crystal  symmetry  case  functional  remark  result
BaPdS2O6  C2/c  -  r²SCAN  -  static dielectric constant 7
Sr4Pt  P2/m  fixed Ba4Pt cell  GAM  -  density of states within about 0.2 eV of the Fermi level 0.775 states/eV per atom
InGa3Te3Se  P3m1  ε_biax = +1.5% in the (0001) plane  rVV10  -  volume 32 Å³ per atom
Cs2RbNa3As2  R-3m  -  r²SCAN  doubtful  hole mass (harmonic mean over directions) 2.006 m_e
YLiAu4  R3m  fixed YPdAu4 cell  GGA-PBEsol  -  density of states within about 0.2 eV of the Fermi level 0.402 states/eV per atom; Drude plasma energy (mean over directions) 2.812 eV; Drude plasma energy (in the basal plane) 3.091 eV; Drude plasma energy (along c) 2.150 eV; resistivity times mean free path, ρλ (mean over directions) 26.90 10⁻¹⁶ Ω m²; resistivity times mean free path, ρλ (in the basal plane) 21.86 10⁻¹⁶ Ω m²
AgAuCuSbTe4  P222  -  GGA-PBEsol  -  density of states within about 0.2 eV of the Fermi level 0.580 states/eV per atom; shear modulus (Hill average) 21.35 GPa; Young's modulus (Hill average) 56.22 GPa; Poisson's ratio (Hill average) 0.317; longitudinal speed of sound in a polycrystal 3.141 km/s; transverse speed of sound in a polycrystal 1.626 km/s
Sn3BiSbSe6  P312  -  LDA+SOC  -  density of states within about 0.4 eV of the Fermi level 0.176 states/eV per atom
Sr4PBiO  I4mm  -  GGA-PBEsol  -  formation energy -1.6 eV per atom